Calculated properties

A C-for-O substitution (CO) in low cristobalite (silica) (with 12.5% carbon) was studied in rMS-RPBEl, where its net spin moment of the cell equals 2 μB and its largest spin moment on one atom equals 0.847 μB.

A neutral Ni vacancy (next to 2 Fe, 2 Mn and 8 Ni) in MnFeNi6 (P4/mmm) (32-atom cell) was studied in DFT (PBEsol), where its density of states within about 0.4 eV of the Fermi level equals 0.908 states/eV per atom, its spin polarisation near the Fermi level equals -13.43 %, its net spin moment of the cell equals 38 μB and its largest spin moment on one atom equals 3.278 μB.

A Sn-for-Bi substitution (SnBi) in Pt$_2$BiSe$_3$ (R$\bar{3}$m, No. 166) (substituted fraction x = 1/4) was studied in r2SCAN+D3(BJ), where its density of states within about 0.4 eV of the Fermi level equals 0.412 states/eV per atom.

The (100) face of KNaSmNbO$_5$ (P4/nmm, No. 129) (5.6 Å thick film) was studied in DFT (r2SCAN), where its ionization energy equals 4.16 eV.

The (100) face of ScRhCu$_2$ (I4/mmm, No. 139) (3.7 Å thick film) was studied in DFT (LDA), where its density of states within about 0.2 eV of the Fermi level equals 0.420 states/eV per atom.

The (010) face of Sc$_2$ZrCoCu$_2$Al$_3$ (Amm2, No. 38) (5.7 Å thick film) was studied in hybrid DFT (HSE06), where its work function equals 3.12 eV.

A Br-for-Te substitution (BrTe) (next to 3 Ca, 1 La and 2 Y) in Ca$_4$LaY$_3$Te$_8$ (R$\bar{3}$m, No. 166) (substituted fraction x = 1/16) was studied in DFT (LDA) (remark: doubtful: it includes the strain energy of another functional's geometry), where its substitution energy equals 0.23 eV.

Within SCAN+rVV10, a neutral H interstitial in Sc4CSb2 (I4/mmm) (35-atom cell) is found to have a density of states within about 0.4 eV of the Fermi level of 0.676 states/eV per atom.

Within hybrid DFT (HSE06), the (110) face of OsRuP$_4$ (P2/m, No. 10) (7.5 Å thick film) is found to have a computed band gap of 0.00 eV.

A Hf-for-Al substitution (Hf$_{\mathrm{Al}}$) (site 2 of 2) in D022 vanadium trialuminide (substituted fraction x = 1/27) was studied in MS1 (remark: doubtful: it includes the strain energy of another functional's geometry), where its substitution energy equals 1.28 eV.

Within MACE-MPA-0 (machine-learned potential), Sc$_4$OsCl$_4$ (C2/c, No. 15) is found to have a volume of 22.4 Å³ per atom.

The (100) surface of Y4InSe3 (I4/mmm) (11.6 Å film) was studied in DFT (r2SCAN), where its mean distance to the nearest neighbour equals 2.874 Å, its distance between the film's outermost nuclei equals 9.503 Å and its shortest distance between two atoms equals 2.788 Å.

Within DFT (PBEsol), Cs$_2$TaBrCl$_3$I$_2$ (Fmm2, No. 42) is found to have a bulk modulus of 11 GPa.

Within hybrid DFT (HSE06), neutral interstitial Cd (Cd$_{\mathrm{i}}$) in Cs$_2$Cd$_2$SPo$_2$ (C2/m, No. 12) (28-atom supercell, referenced to the pure elements) (remark: doubtful: it includes the strain energy of another functional's geometry) is found to have a formation energy of 1.38 eV.

The (010) face of VRh$_5$ (Cmmm, No. 65) (11.2 Å thick film) was studied in DFT (PBEsol), where its surface energy equals 2.55 J/m².

Within hybrid DFT (HSE06), the (110) face of MnFe$_3$Co (Imm2, No. 44) (4.0 Å thick film) is found to have a density of states within about 0.2 eV of the Fermi level of 0.321 states/eV per atom, a spin polarisation near the Fermi level of -11.82 % and a largest spin moment on one atom of 3.870 μB.